With PBEsol, we obtain for the band of the O-H stretch of OH bonded to Hf (one mode per cell) at the reacting site before the step OH* + EtSH → SEt* + H2O on hydroxylated m-HfO2(-111) with 2.3 terminal and 2.3 bridging OH groups per nm² (simulation cell of 1.3 nm²) a mean length of the stretching bonds of 0.972 Å.